According to PBEsol, BaAgAl2Si (Imm2) has a resistivity ρ at 300 K of 22 μΩ·cm.

At the PET-OMat-S (machine-learned potential) level, Ta2ZrMoC4 (Pmmm) shows a Hill-averaged shear modulus G_H of 175.3 GPa, a modulus of elasticity (Hill average) of 437.9 GPa, a ν_H of 0.249, a v_L (polycrystal) of 6.952 km s⁻¹, a shear sound speed (polycrystalline) of 4.018 km s⁻¹ and an elastic-constant Debye temperature T_D of 589.8 K.

According to GAM, Mg3Zn2O5 (R-3m) (under biaxial strain of -1.6% in the (0001) plane) has a calculated minimum vertical band gap of 2.948 eV.

At the PBEsol level, InZn2 (I4/mmm) shows a direction-averaged Drude plasma frequency of 11.02 eV, an intraband plasma energy for polarisation parallel to the basal plane of 11.24 eV, a Drude ħω_p (c-axis component) of 10.57 eV, a ⟨ρλ⟩ (orientational average) of 6.618 10⁻¹⁶ Ω m², an in-plane ρλ product of 6.367 10⁻¹⁶ Ω m² and a ρ_0λ along c of 7.184 10⁻¹⁶ Ω m².

At the vdW-DF3-opt2 level, Ge7Si3 (Imm2) shows a calculated minimum vertical band gap of 0.381 eV.

At the r2SCAN-L level, Sr2SeH2 (I4/mmm) shows an E_f of -1.3 eV per atom.

According to HISS, V2Mo2SSe7 (P3m1) has a total magnetic moment per atom of 0.2 μB per atom.

According to HSE06, Co4HfNbSi4 (Cmmm) (+1.6% axial strain in the [100] direction) (remark: without LO-TO splitting) has a maximum zone-center phonon frequency (no LO-TO splitting) of 542 cm^-1.